DFT results

Ca2NiIO6 [No. 14] by r2SCAN+U → modulus of the nickel nuclear quadrupole coupling e²Qq/h 2.43 MHz, frequency of the uppermost Ni NQR line 1.27 MHz, EFG Vzz (I) 0.83 ×10²¹ V/m², EFG asymmetry parameter η at the I site 0.58, modulus of the iodine nuclear quadrupole coupling e²Qq/h 13.9 MHz, frequency of the uppermost I NQR line 3.93 MHz